Computed values

Task: estimate the harmonic transition-state theory on RPBE//rev-vdW-DF2 result for CH$_{3}$C(ads) → CH$_{3}$(ads) + C(ads) on NiSi(010) with mixed Ni–Si termination, indexed with axes b < a < c (remark: the barrier may be too low, as DFT didn't follow the whole path).
Answer: log10 of the forward rate constant in s⁻¹ (200 °C) -1.7, log10 of the forward rate constant in s⁻¹ (300 °C) 0.9, log10 of the forward rate constant in s⁻¹ (400 °C) 2.7 and log10 of the backward rate constant in s⁻¹ (300 °C, per site at unit coverages) 2.3

Q: What does harmonic transition-state theory on rev-vdW-DF2 give for the reaction Ru(C2H5)Cp(CO)2* → RuCp(CO)2* + C2H5* on Ru(0001) precovered with 7.5 CO per nm² (supercell area of 1.59 nm²) (remark: this method missed its lab check on clean surfaces' barriers; may be too fast, as any rise to the separated fragments isn't counted)?
A: The log10 of the forward rate constant in s⁻¹ (200 °C) is 7.9, the log10 of the forward rate constant in s⁻¹ (300 °C) is 8.7, the log10 of the forward rate constant in s⁻¹ (400 °C) is 9.3 and the log10 of the reaction probability per collision from the gas (300 °C, if the layer doesn't block it) is 0.0.

Q: What does harmonic transition-state theory on rev-vdW-DF2 give for the conversion of adsorbed CH$_{2}$CCH(CH$_{2}$)O and adsorbed oxygen into adsorbed CH$_{2}$CH(O)CCH and adsorbed OH on Ir(100) (remark: this method missed its lab check on barriers)?
A: The log10 of the forward rate constant in s⁻¹ (200 °C, per site at unit coverages) is 5.3, the log10 of the forward rate constant in s⁻¹ (300 °C, per site at unit coverages) is 6.6, the log10 of the forward rate constant in s⁻¹ (400 °C, per site at unit coverages) is 7.5 and the log10 of the backward rate constant in s⁻¹ (300 °C, per site at unit coverages) is 3.6.

Q: What does harmonic transition-state theory on r²SCAN+rVV10//rev-vdW-DF2 give for the surface reaction BH$_{3}$(ads) + Cl(ads) → BH$_{2}$(ads) + HCl(ads) on Mo(321) bearing 7.2 preadsorbed Cl per nm² (supercell area of 1.11 nm²) (remark: the same calculation in rev-vdW-DF2 missed its lab check on clean surfaces' barriers; the layer rearranges into a higher form than its reference, and a lower one may exist)?
A: The log10 of the forward rate constant in s⁻¹ (200 °C, per site at unit coverages) is -10.5, the log10 of the forward rate constant in s⁻¹ (300 °C, per site at unit coverages) is -6.2, the log10 of the forward rate constant in s⁻¹ (400 °C, per site at unit coverages) is -3.1 and the log10 of the backward rate constant in s⁻¹ (300 °C, per site at unit coverages) is 6.5.

Task: estimate the harmonic transition-state theory on optB88-vdW//rev-vdW-DF2 result for the AlClI* → AlCl* + I* step on the (101) face of Al/Cu-terminated θ-CuAl$_{2}$ (remark: the same calculation in rev-vdW-DF2 missed its lab check on barriers).
Answer: log10 of the forward rate constant in s⁻¹ (200 °C) 9.6, log10 of the forward rate constant in s⁻¹ (300 °C) 10.1, log10 of the forward rate constant in s⁻¹ (400 °C) 10.5 and log10 of the backward rate constant in s⁻¹ (300 °C, per site at unit coverages) 8.9

Q: What does harmonic transition-state theory on rev-vdW-DF2 give for the reaction Pt(cyclo[C(CH2)CHCHCHCH])(CH3)3* → Pt(CH3)3* + cyclo[C(CH2)CHCHCHCH]* on Pt(111) (remark: this method missed its lab check on barriers; an adsorbate's ring lies on the surface, and has nearly left its metal)?
A: The log10 of the forward rate constant in s⁻¹ (200 °C) is 12.4, the log10 of the forward rate constant in s⁻¹ (300 °C) is 12.4 and the log10 of the forward rate constant in s⁻¹ (400 °C) is 12.5.

Task: estimate the harmonic transition-state theory on optB88-vdW//rev-vdW-DF2 result for the reaction Al(CH3CH(CH2)CH3)3Br* + ZrBr3* → Al(CH3CH(CH2)CH3)2Br* + Zr(CH3CH(CH2)CH3)Br3* on Al-terminated D023-ZrAl3(110) (remark: the same calculation in rev-vdW-DF2 missed its lab check on barriers).
Answer: log10 of the forward rate constant in s⁻¹ (200 °C, per site at unit coverages) 5.1, log10 of the forward rate constant in s⁻¹ (300 °C, per site at unit coverages) 6.4, log10 of the forward rate constant in s⁻¹ (400 °C, per site at unit coverages) 7.2 and log10 of the backward rate constant in s⁻¹ (300 °C, per site at unit coverages) 0.8

Task: estimate the harmonic transition-state theory on rev-vdW-DF2 result for the reaction Rh(acac)(cod)* + O* → Rh(cod)* + CH3C(O)2CHC(CH3)O* on Rh(100) (acac: acetylacetonate, cod: 1,5-cyclooctadiene) (remark: this method missed its lab check on barriers; only an estimate, as no saddle converged).
Answer: log10 of the forward rate constant in s⁻¹ (200 °C, per site at unit coverages) 3.6, log10 of the forward rate constant in s⁻¹ (300 °C, per site at unit coverages) 5.2, log10 of the forward rate constant in s⁻¹ (400 °C, per site at unit coverages) 6.2 and log10 of the backward rate constant in s⁻¹ (300 °C, per site at unit coverages) 8.3

Task: estimate the harmonic transition-state theory on optB88-vdW//rev-vdW-DF2 result for the reaction MoOCl$_{4}$* → MoOCl$_{3}$* + Cl* on Si-terminated Mo$_{3}$Si(110) precovered with 3.0 N(CH$_{3}$)$_{2}$ per nm² (supercell area of 1.35 nm²) (remark: the same calculation in rev-vdW-DF2 missed its lab check on clean surfaces' barriers; the layer rearranges into a higher form than its reference, and a lower one may exist; may be too fast, as any rise to the separated fragments isn't counted).
Answer: log10 of the forward rate constant in s⁻¹ (200 °C) 10.2, log10 of the forward rate constant in s⁻¹ (300 °C) 10.6, log10 of the forward rate constant in s⁻¹ (400 °C) 10.9 and log10 of the reaction probability per collision from the gas (300 °C, if the layer doesn't block it) 0.0

Task: estimate the harmonic transition-state theory on optB88-vdW//rev-vdW-DF2 result for the reaction Al(CH3)2Cl* → Al(CH3)Cl* + CH3* on Al/Sc-terminated Al3Sc(111) precovered with 2.5 (MeCp) per nm² (2.03 nm² cell) (remark: the same calculation in rev-vdW-DF2 missed its lab check on clean surfaces' barriers; the surface itself rearranges; the layer rearranges into a higher form than its reference, and a lower one may exist; may include a further rebuilding of the surface; may be too fast, as any rise to the separated fragments isn't counted).
Answer: log10 of the forward rate constant in s⁻¹ (200 °C) 6.0, log10 of the forward rate constant in s⁻¹ (300 °C) 7.1 and log10 of the forward rate constant in s⁻¹ (400 °C) 7.9

Q: What does harmonic transition-state theory on rev-vdW-DF2 give for the decomposition of SiH$_{2}$I$_{2}$* into SiH$_{2}$I* and I* over Si-terminated C54 TiSi$_{2}$(111) with CH$_{3}$CH(CH$_{3}$)O preadsorbed at 4.4 × 10¹⁴ cm⁻² (supercell area of 1.36 nm²) (remark: this method missed its lab check on clean surfaces' barriers; the surface itself rearranges; the layer rearranges into a lower form than its reference; an adsorbed state may be short-lived; the layer has a lower arrangement that the search missed; counts from the reactant's rearranged layer; the top may be too high, as its layer is in a higher form than the reactant's; the search may have missed a lower arrangement of the layer; getting through the layer probably has a higher barrier; no saddle, and the path may rise further)?
A: The log10 of the forward rate constant in s⁻¹ (200 °C) is -1.5, the log10 of the forward rate constant in s⁻¹ (300 °C) is 0.8 and the log10 of the forward rate constant in s⁻¹ (400 °C) is 2.4.

Task: estimate the harmonic transition-state theory on optB88-vdW//rev-vdW-DF2 result for the SiH$_{3}$N(CH$_{3}$)$_{2}$* → SiH$_{2}$N(CH$_{3}$)$_{2}$* + H* step on Si-terminated t-MoSi$_{2}$(112) at a C$_{6}$H$_{6}$ precoverage of 1.8 nm⁻² (supercell area of 1.65 nm²) (remark: the same calculation in rev-vdW-DF2 missed its lab check on clean surfaces' barriers; an adsorbed state may be short-lived; the barrier may be too high, as the path starts above the reactants' lowest state; may be too fast, as any rise to the separated fragments isn't counted).
Answer: log10 of the forward rate constant in s⁻¹ (200 °C) 7.0, log10 of the forward rate constant in s⁻¹ (300 °C) 8.2 and log10 of the forward rate constant in s⁻¹ (400 °C) 9.0

Task: estimate the harmonic transition-state theory on r²SCAN+rVV10//rev-vdW-DF2 result for the elementary step Ta(N(CH$_{3}$)$_{2}$)4(NH$_{3}$)* → Ta(N(CH$_{3}$)$_{2}$)3(NH$_{3}$)* + N(CH$_{3}$)$_{2}$* on the N-terminated ε-TaN(10$\bar{1}$1) surface (remark: the same calculation in rev-vdW-DF2 missed its lab check on barriers).
Answer: log10 of the forward rate constant in s⁻¹ (200 °C) 10.0, log10 of the forward rate constant in s⁻¹ (300 °C) 10.7, log10 of the forward rate constant in s⁻¹ (400 °C) 11.2 and log10 of the backward rate constant in s⁻¹ (300 °C, per site at unit coverages) -10.5

Task: estimate the harmonic transition-state theory on rev-vdW-DF2 result for the reaction PtCl2(CO)2* → PtCl2(CO)* + CO* on Si-terminated PtSi(011) (axes b < a < c) precovered with 5.7 I per nm² (supercell area of 1.58 nm²) (remark: this method missed its lab check on clean surfaces' barriers; the surface itself rearranges; it may split as it lands; the layer rearranges into a higher form than its reference, and a lower one may exist; getting through the layer probably has a higher barrier; only an estimate, as no saddle converged; may be too fast, as any rise to the separated fragments isn't counted).
Answer: log10 of the forward rate constant in s⁻¹ (200 °C) -1.2, log10 of the forward rate constant in s⁻¹ (300 °C) 1.3 and log10 of the forward rate constant in s⁻¹ (400 °C) 3.1

Q: What does harmonic transition-state theory on rev-vdW-DF2 give for the reaction AlH3* → AlH2* + H* on Al-terminated NiAl(100) (remark: this method missed its lab check on barriers)?
A: The log10 of the forward rate constant in s⁻¹ (200 °C) is 9.6, the log10 of the forward rate constant in s⁻¹ (300 °C) is 10.3, the log10 of the forward rate constant in s⁻¹ (400 °C) is 10.8, the log10 of the backward rate constant in s⁻¹ (300 °C, per site at unit coverages) is 9.0 and the log10 of the reaction probability per collision from the gas (300 °C) is 0.0.

Q: What does harmonic transition-state theory on optB88-vdW//rev-vdW-DF2 give for the reaction CHCC* → CHC* + C* on Hf/N-terminated HfN(100) (remark: the same calculation in rev-vdW-DF2 missed its lab check on barriers; the barrier may be too low, as DFT didn't follow the whole path; a much lower path may exist)?
A: The log10 of the forward rate constant in s⁻¹ (200 °C) is -8.3, the log10 of the forward rate constant in s⁻¹ (300 °C) is -4.7, the log10 of the forward rate constant in s⁻¹ (400 °C) is -2.1 and the log10 of the backward rate constant in s⁻¹ (300 °C, per site at unit coverages) is 4.6.